DFT results

| crystal | space group | system | method | remark | result |
|---|---|---|---|---|---|
| monoclinic RbRa$_{27}$In$_{24}$OSe$_{19}$ | Cm, No. 8 | (001) surface | PET-MAD, on structures that it relaxed and DFT didn't | on the Ra2Se side of (001), nearest to O and Ra | H$_2$ dissociation barrier starting from the gas-phase molecule, with energies and relaxed structures from a machine-learned interatomic potential 0.00 eV; ΔE‡(H$_2$* dissociation, MLIP//MLIP) 0.10 eV; E$_{TS}$ for H$_2$ dissociation (relaxed and evaluated with an ML potential) 0.00 eV |
| trigonal Ni$_3$GeSi$_5$ | P3m1, No. 156 | (0001) surface | PET-MAD, on structures that it relaxed and DFT didn't | on the Si side of (0001), next to Si | H$_2$ dissociation barrier starting from the gas-phase molecule, with energies and relaxed structures from a machine-learned interatomic potential 0.83 eV; E$_{TS}$ for H$_2$ dissociation (relaxed and evaluated with an ML potential) 0.83 eV; machine-learned force field (MLFF) energy of side-by-side H$_2$ dissociation products at MLFF-optimized geometries -0.81 eV |
| trigonal Ti$_2$Cd$_2$B$_3$ | P$\bar{3}$m1, No. 164 | (10$\bar{1}$0) surface | PET-MAD, on structures that it relaxed and DFT didn't | on (10−10), with the saddle 0.33 eV below the gas | H$_2$ dissociation barrier starting from the gas-phase molecule, with energies and relaxed structures from a machine-learned interatomic potential 0.00 eV |
| rhombohedral MgW$_6$O$_{12}$ | R$\bar{3}$, No. 148 | (11$\bar{2}$0) surface | PET-MAD, on structures that it relaxed and DFT didn't | on (11−20), with the saddle 0.36 eV below the gas | H$_2$ dissociation barrier starting from the gas-phase molecule, with energies and relaxed structures from a machine-learned interatomic potential 0.00 eV |
| Sr2Ru3O8 | C2/m | (100) surface | PET-MAD, on structures that it relaxed and DFT didn't | on (100), nearest to O | H$_2$ dissociation barrier starting from the gas-phase molecule, with energies and relaxed structures from a machine-learned interatomic potential 2.03 eV; E$_{TS}$ for H$_2$ dissociation (relaxed and evaluated with an ML potential) 2.03 eV |
| spinel MgV2O4 | Fd-3m | (311) surface | PET-MAD, on structures that it relaxed and DFT didn't | on (311) | H$_2$ dissociation barrier starting from the gas-phase molecule, with energies and relaxed structures from a machine-learned interatomic potential 0.00 eV |
| cubic Ga$_{17}$As$_{15}$ | I$\bar{4}$3m, No. 217 | (110) surface | PET-MAD, on structures that it relaxed and DFT didn't | on the Ga5As3 side of (110), next to Ga | H$_2$ dissociation barrier starting from the gas-phase molecule, with energies and relaxed structures from a machine-learned interatomic potential 0.49 eV; ΔE‡(H$_2$* dissociation, MLIP//MLIP) 0.65 eV; E$_{TS}$ for H$_2$ dissociation (relaxed and evaluated with an ML potential) 0.49 eV; machine-learned force field (MLFF) energy of side-by-side H$_2$ dissociation products at MLFF-optimized geometries -0.33 eV |
| HfTi3N4 | Cmmm | (201) surface | PET-MAD, on structures that it relaxed and DFT didn't | on (201), next to Hf and N | H$_2$ dissociation barrier starting from the gas-phase molecule, with energies and relaxed structures from a machine-learned interatomic potential 0.86 eV; E$_{TS}$ for H$_2$ dissociation (relaxed and evaluated with an ML potential) 0.86 eV; machine-learned force field (MLFF) energy of side-by-side H$_2$ dissociation products at MLFF-optimized geometries 0.67 eV |
| liebenbergite (Ni$_2$SiO$_4$) | - | (010) surface | PET-MAD, on structures that it relaxed and DFT didn't | on (010), next to Ni and O | H$_2$ dissociation barrier starting from the gas-phase molecule, with energies and relaxed structures from a machine-learned interatomic potential 0.57 eV; ΔE‡(H$_2$* dissociation, MLIP//MLIP) 0.86 eV; E$_{TS}$ for H$_2$ dissociation (relaxed and evaluated with an ML potential) 0.57 eV; machine-learned force field (MLFF) energy of side-by-side H$_2$ dissociation products at MLFF-optimized geometries 0.29 eV |
| C54 TiGe2 | Fddd | (311) surface | PET-MAD, on structures that it relaxed and DFT didn't | on (311), next to Ge and Ti | H$_2$ dissociation barrier starting from the gas-phase molecule, with energies and relaxed structures from a machine-learned interatomic potential 0.13 eV; ΔE‡(H$_2$* dissociation, MLIP//MLIP) 0.64 eV; E$_{TS}$ for H$_2$ dissociation (relaxed and evaluated with an ML potential) 0.13 eV; machine-learned force field (MLFF) energy of side-by-side H$_2$ dissociation products at MLFF-optimized geometries 0.07 eV |